First-principles data

* BLiS3 (Pnma): DFT-r2SCAN energy of formation -0.71 eV/atom
* C7H10O4S2 (Cc): r2SCAN+rVV10 energy of formation -0.34 eV/atom
* BaCoGa (P4/nmm): r2SCAN+rVV10 energy of formation -0.13 eV/atom
* MgIn2S4 (Pnma): DFT-r2SCAN energy of formation -1.02 eV/atom
* Bi2Co2O7 (Fd-3m): r2SCAN+U energy of formation -1.05 eV/atom
* AgNpO8Y2 (C2/m): DFT-r2SCAN (remark: Its Ag is formally divalent, but has no moment here. Opposed spins weren't tried, and may lie lower and have a far wider gap, so this state and its values may be false) energy of formation -2.61 eV/atom
* Ir2NbPt (P4/mmm): DFT-r2SCAN energy of formation -0.63 eV/atom
* As4NiPd3Ti3 (Pm): DFT-r2SCAN energy of formation -0.74 eV/atom
* Fe2Zn3Zr3 (P-62m): DFT-r2SCAN energy of formation -0.14 eV/atom
* VW4Ir5 (P4/mmm): DFT-r2SCAN energy of formation -0.34 eV/atom
* Ga4Ir2RhY (R-3m): DFT-r2SCAN energy of formation -0.68 eV/atom
* Br6CsNaTi (P312): r2SCAN+rVV10 energy of formation -1.57 eV/atom
* Cu8Fe (I4/mmm): DFT-r2SCAN energy of formation 0.08 eV/atom
* AuBaScSe3 (Cmcm): r2SCAN+rVV10 energy of formation -1.60 eV/atom
* Mo2V (Cmcm): DFT-r2SCAN energy of formation -0.12 eV/atom
* Cu4LaMgSc2 (R-3m): DFT-r2SCAN energy of formation -0.14 eV/atom